Simulation summary

DFT-HSE06 gives Ga3NPSb in P3m1 a cell volume per atom of 19.8 Å³ per atom.

PET-OMat-S (machine-learned potential) predicts that Ga in R3̄m, no. 166 (at p = 2 GPa) has a lowest zone-center optical phonon frequency (negative if imaginary) of 53.82 cm^-1.

DFT-PBEsol predicts that TiIrCu₂ in P4/mmm, no. 123 has an electrical resistivity at 300 K of 28.4 μΩ·cm.

DFT-HSE06 gives SrPdAuSi₂ in I4̄m2, no. 119 (-1.2% axial strain in the [110] direction) a calculated band gap Eg of 0.00 eV.